Simulation summary

Within PBEsol on HSE06 geometries, a vacancy of Ga in zinc-blende GaAs (F-43m) (charge -1, spin 1, about C3v symmetry, nucleus: As with 4 Ga at 2.45 to 2.48 Å, 4.13 Å from the atom with the most spin, mean of 6 alike) (remark: probably depends on the cell's size) is found to have an arsenic-75 quadrupolar coupling constant CQ of 9.53 MHz and a spin density integrated over the atom's Voronoi cell of 0.041 electrons.